DFT results

O vacancy defect near the polar-face SiO2/4H-SiC interface, model no. 3, 1.1 Å into the amorphous SiO2 from interface 1, the Si face, (0001), of 4H-SiC against SiO2, at a site bonded to 2 Si; HSE06 (remark: one site in one model; a metastable level; this method missed its lab check); vertical +1 → 0 trap level referenced to the VBM of 4H-SiC: 2.32 eV; lattice relaxation energy following the vertical +1 → 0 transition: 1.79 eV; mass-weighted distortion ΔQ (+1/0): 11.6 amu^½ Å